Pb6S5Se [C2/m] | SevenNet-l3i5 (machine-learned potential) | E_f: -0.55 eV per atom
Zn4AuPd3 [P4/mmm] | LDA | E_f: -0.49 eV per atom
BeNaSb [P6_3/mmc] | PBEsol | E_f: -0.16 eV per atom
Nb2TaZr [Fm-3m] | SCAN | E_f: 0.07 eV per atom
ScIn2GaN4 [Pmm2] | LDA | E_f: -0.61 eV per atom
Ta3VCr8 [P-4m2] | PET-OMat-S (machine-learned potential) | E_f: -0.08 eV per atom
Ga2Ti6BC [C2/m] | r²SCAN | E_f: -0.65 eV per atom
PtSrGe3 [I4mm] | r²SCAN | E_f: -0.66 eV per atom
Ba2HFI2 [P-4m2] | LDA (remark: doubtful: it includes the strain energy of another functional's geometry) | E_f: -2.34 eV per atom
K2In2Si3GeO12 [P1] | HSE06 | E_f: -2.29 eV per atom
Al2In3P3Sb2 [R3m] | LDA (remark: doubtful: it includes the strain energy of another functional's geometry) | E_f: -0.18 eV per atom
BiGaSSe3 [P1] | r²SCAN | E_f: -0.41 eV per atom
CuCd5 [P-3m1] | PET-MAD-S 1.6 (machine-learned potential) | E_f: 0.05 eV per atom
Ni6PtPd2Mn3 [C2/m] | SevenNet-0 (machine-learned potential) | E_f: -0.11 eV per atom
Ga7N2P4As [R3m] | r²SCAN | E_f: -0.31 eV per atom
Al4PAs2Sb [I-42m] | r2SCAN+SOC | E_f: -0.55 eV per atom